DFT results

Formula; Symmetry; Case; Theory; Remark; Energy of formation [eV per atom]
In2NP; P3m1; P3m1 configuration, 38% heteroatomic pairs; DFT (LDA); doubtful: it includes the strain energy of another functional's geometry; -0.10
TiMoCo3Ga3; P-4m2; -; DFT-PBEsol; -; -0.22